Computed values

## HP3-S$_{2}$Si, biaxial ε$_{∥}$ = +0.8%, (001) plane
GW (G0W0@PBE) results
calculated VBM–CBM gap: 4.67 eV